Ge-site-doped SiGe (F-43m) with 2.2×10²⁰ N atoms per cm³ (0.926% of that sublattice), alloy with chemical order, periodic uncharged dopants, r2SCAN-optimized lattice of the undoped material, site-symmetry group 3m / DFT (r2SCAN) (remark: not checked against measurements) / average N nearest-neighbor distance: 2.177 Å / smallest first-neighbour distance around nitrogen: 1.843 Å / maximum nearest-neighbor (NN) distance d_max of N: 3.180 Å / shift of N away from its nominal lattice site: 0.63 Å / total spin moment per impurity: 1 μB / average first-shell distance around the replaced atom in the undoped lattice: 2.402 Å